- SrBa2Cl6 (P-62m, #189), using the Ba2SrBr6 cell parameters: DFT (PBEsol) theoretical min. direct gap 4.250 eV
- chalcopyrite MgSiAs2, ε_biax = -4.5% in the (100) plane: optB86b-vdW threshold energy for strong absorption (10 per micrometer) 2.086 eV, spectral reflectance at 589 nm 38.79 %, n(589 nm) 4.239, imaginary part of the refractive index at 589 nm 0.504, n(193 nm) 1.344, imaginary part of the refractive index at 193 nm 2.487
- PtS (P42/mmc), +1.5% biaxial strain in the (001) plane, other dimensions held: WC theoretical band gap 0.32 eV [experiment: unstrained PtS (P42/mmc): optical gap = 0.8 eV (298 K)]
- rock-salt NaCl, ε_biax = +1.5% in the (110) plane: DFT (LDA) me* 0.37 m₀
- B5N2Sb3 (Cm): DFT (PBEsol) atomic volume 12.7 Å3/atom
- CTe2 (P4_2/mnm, #136): GW (G0W0@HSE06) theoretical min. direct gap 2.486 eV
- Cd4GeSiO8 (P2/m, #10): DFT (PBEsol) theoretical band gap 0.79 eV
- In2Al4As5Bi (P3m1, #156): DFT (r2SCAN) (remark: doubtful: the gap is so narrow that the bands may be inverted) orientationally averaged effective hole mass (harmonic average) 0.160 m₀